When Cs1 F6 Rb1 Tl2 (space group R3) is calculated with r2SCAN meta-GGA, the density is 5.80 g/cm³ and the cohesive energy is 3.52 eV/atom.
We ran r2SCAN+U on Ac1 Ba1 Mn2 O6 (space group Fm-3m) and found that its density is 7.72 g/cm³, its energy above competing phases is 16 meV/atom and its states at Fermi level is 0.09 per eV per atom.